Formula  Case  Theory  Remark  Shortest bond from adsorbate H to surface Pt [Å]
SiH(NMe2)3 adsorbed on bare Pt(111)  coverage 0.94 per nm², intact  rev-vdW-DF2  at best metastable, as a reacted form is lower in r2SCAN+rVV10  1.68